Task: estimate the PBEsol result for Cl$_4$InK$_2$Tl in P2/m.
Answer: energy of formation -1.43 eV per atom

Q: What does MS1 give for BiNbO$_4$ in I4$_1$/amd?
A: The hole mass (harmonic mean over directions) is 0.633 m_e.

Q: What does r2SCAN+D4 give for Ag$_3$C$_6$LiNa$_2$ in R32?
A: The computed band gap is 2.26 eV.

Q: What does r2SCAN give for ZnHgS2 in I-42d?
A: The energy of formation is -0.61 eV per atom.

Task: estimate the DD-RSH-CAM result for NaRbS$_2$Zn in C2/c.
Answer: computed smallest direct gap 4.527 eV

Q: What does GLLB-SC give for CaGeSe$_2$ in R$\bar{3}$m?
A: The computed band gap is 2.36 eV.

Q: What does HSE06 give for Se$_3$TeZn$_4$ in Cm?
A: The volume is 29.1 Å³ per atom.

Task: estimate the r2SCAN+D4 result for Ca$_2$IO$_6$Rb in R$\bar{3}$.
Answer: mean electronic relative permittivity 3.006, long-wavelength refractive index (mean over directions) 1.734 and birefringence (extraordinary less ordinary index) 0.039

Q: What does CAM-B3LYP give for B$_7$N$_5$P$_2$ in I$\bar{4}$m2 (pressure: 20 GPa) (remark: doubtful: the k-mesh, or the interpolation on it, may be too coarse)?
A: The computed band gap is 6.75 eV.

Q: What does r2SCAN give for Al$_2$Mo$_3$V$_6$Zn in Immm?
A: The longitudinal speed of sound in a polycrystal is 6.028 km/s, the transverse speed of sound in a polycrystal is 2.561 km/s and the elastic Debye temperature is 357.2 K.

Q: What does r2SCAN give for Pb$_2$Rh in Fm$\bar{3}$m?
A: The density of states within about 0.2 eV of the Fermi level is 0.486 states/eV per atom and the mean Fermi velocity is 7.763 10⁵ m/s.

Task: estimate the rVV10 result for I$_6$MgPb$_2$ in C2/m.
Answer: energy of formation -1.11 eV per atom

Q: What does SG4 give for Ca$_2$InPd in Cmmm?
A: The density of states within about 0.4 eV of the Fermi level is 0.507 states/eV per atom.

Task: estimate the PBEsol result for AlB3As4 in R3m (at 8 GPa).
Answer: lowest optical phonon at the zone centre (negative if imaginary) 56.83 cm⁻¹

Q: What does PBEsol give for Ga$_5$In$_2$N$_6$Sb in R3m?
A: The volume is 14.5 Å³ per atom.

Q: What does PET-OMat-S+D3(BJ) (machine-learned potential) give for Li2MgH4 in I4/mmm?
A: The lowest optical phonon at the zone centre (negative if imaginary) is -313.5 cm⁻¹.

Q: What does r2SCAN+D3(BJ)-ATM give for BrCl$_4$NbRb$_2$Se in I4mm?
A: The volume is 29.3 Å³ per atom.

Task: estimate the r2SCAN+SOC result for Pt$_2$Ta in Immm.
Answer: density of states within about 0.2 eV of the Fermi level 0.512 states/eV per atom and mean Fermi velocity 5.975 10⁵ m/s

Q: What does PET-OMat-S (machine-learned potential) give for HfNbSi$_4$W$_2$ in Pmm2?
A: The energy of formation is -0.20 eV per atom.

Task: estimate the r2SCAN result for CoO$_2$Se$_2$Sr$_2$Zn in P3m1 ([11$\bar{2}$0] axis strained uniaxially by -0.5%) (remark: not the ground state).
Answer: volume 20.3 Å³ per atom

Q: What does HSE06 give for AsIn$_6$N$_2$P$_2$Sb in P1?
A: The density of states within about 0.4 eV of the Fermi level is 0.037 states/eV per atom.

Q: What does PBEsol give for AuCsTe$_2$Zn in Cmme?
A: The lowest optical phonon at the zone centre (negative if imaginary) is 18.49 cm⁻¹.

Q: What does PET-OMAD-S (machine-learned potential) give for AuGe$_4$Ni$_4$PdRh$_2$ in I4mm (biaxial ε$_∥$ = +0.8%, (001) plane)?
A: The volume is 13.3 Å³ per atom.

Q: What does r2SCAN give for Ti3C2 in P-3m1 (remark: without LO-TO splitting)?
A: The top optical phonon is 625 cm⁻¹.